Calculations on the (111) face of cubic diamond (carbon) (H-capped slab of thickness 22.6 Å) with r2SCAN+rVV10 (remark: doubtful: it includes the strain energy of another functional's geometry) yield a surface energy γ relative to the bulk crystal and gas-phase H₂ of -0.696 J/m^2.
Calculations on a thin (112̄0)-oriented layer of chromium diboride (~7 Å thick, outermost Cr replaced by W) with DFT-PBEsol yield a net spin moment of 0.1 Bohr magnetons per atom.